Computed values

r²SCAN predicts that orthorhombic HfW3N4 (space group No. 65) has a density of states within about 0.2 eV of the Fermi level of 0.455 states/eV per atom.
GGA-PBE predicts that CoAs2 (space group Pnnm) (-1% uniaxial strain along [100]) has a density of states within about 0.2 eV of the Fermi level of 0.340 states/eV per atom, an energy relative to the unstrained cell of 0.866 meV/atom and a uniaxial stress, positive in tension of -1.685 GPa.
r²SCAN predicts that monoclinic Cu2OSe (space group No. 5) has a density of states within about 0.2 eV of the Fermi level of 0.408 states/eV per atom and a mean Fermi velocity of 4.836 10⁵ m/s.
GGA-PBEsol predicts that tetragonal Sr2TiRuO6 (space group No. 123) ((100) biaxial strain, ε = +2.4%) has a density of states within about 0.2 eV of the Fermi level of 0.332 states/eV per atom, a spin polarisation near the Fermi level of 13.25 % and a largest spin moment on one atom of 0.359 μB.